Q: What does DFT (r2SCAN) give for GaNiPt₂ (P4/mmm)?
A: The ΔH_f is -0.47 eV/atom.